According to ωB97M-V//r2SCAN+rVV10, the reaction SiCl4(g) → SiCl3* + Cl* (dissociative adsorption; SiCl3 goes to the Ge atom and Cl to the Si atom) at the two atoms of one dimer (bare Si and bare Ge) on Si(001)-(2×1):H surface, apart from the reacting sites (2.36 nm² cell) (remark: not checked against measurements) has a pre-reaction adsorption energy, negative when bound of -0.52 eV and a reaction energy relative to the separated reactants of -2.56 eV.

According to rev-vdW-DF2//r2SCAN+rVV10, the reaction GeH4(g) + Cl* → H* + GeH3Cl(g) (exchange with a surface group; the two bonds swap partners) at a surface Si atom on Cl/Si(111) (1.15 nm² cell) (remark: not checked against measurements) has a pre-reaction adsorption energy, negative when bound of -0.14 eV, an E_rxn (separated products vs. separated reactants) of 0.21 eV, a reaction energy to the adsorbed product state, referenced to the separated reactants, before desorption of -0.03 eV and a desorption energy of the volatile product of 0.25 eV.

At the rev-vdW-DF2//r2SCAN+rVV10 level, the etch step HBr(g) → Br (on 2 La) + H (on 1 O) (HBr splitting its H-Br bond, starting over La and O) on La2O3(0001) (hexagonal, bare surface) (1.20 nm² cell) (remark: not checked against measurements) shows a binding energy of the reactant on the surface before reaction (negative if bound) of -0.27 eV and a reaction energy from the separated reactants to the product of -1.82 eV.

At the r2SCAN+rVV10 level, the etch step (*CH2)2(*O)SiF + HF(g) → (*CH2)(*O)SiF2 + *CH3 (HF breaking the Si-C back bond; CH2 in place of two of the site's O neighbours) on OH-terminated α-cristobalite SiO2(101) (4.9 single silanols/nm²) (1.63 nm² cell) (remark: not checked against measurements) shows a binding energy of the reactant on the surface before reaction (negative if bound) of -0.69 eV and a reaction energy from the separated reactants to the product of -1.07 eV.

According to RPBE//r2SCAN+rVV10, the etch step (*Ge)GeCl3 + Cl(g) → *Ge• + GeCl4(g) (Cl• breaking the last Ge-Ge back bond; once the site has reacted with 2 Cl2) on Ge(100)-(2×1), with one Cl on each dimer atom (1.28 nm² cell) (remark: not checked against measurements; includes the strain of a crowded layer; without the halogen atom's spin-orbit coupling) has a binding energy of the reactant on the surface before reaction (negative if bound) of -0.11 eV, a reaction energy at infinite separation of both reactants and products of -4.74 eV and a reaction energy to the adsorbed products, referenced to the separated reactants, excluding desorption of -4.53 eV.

According to r2SCAN+rVV10, the reaction N-AlMe(OiPr)* + NH3 → N-Al(NH2)(OiPr)* + CH4 (co-reactant's ligand exchange; following N-H* + AlMe2(OiPr) → N-AlMe(OiPr)* + CH4; the grafted Al is bonded to one N and two NH2 of the surface) on β-Si3N4(0001) bearing 6.0 NH2 groups and 6.0 NH groups per nm² (1.50 nm² cell) (remark: not checked against measurements) has a pre-reaction adsorption energy, negative when bound of -0.37 eV, an E_rxn (separated products vs. separated reactants) of -0.90 eV, a reaction energy to the adsorbed product state, referenced to the separated reactants, before desorption of -1.06 eV and a desorption energy of the volatile product of 0.16 eV.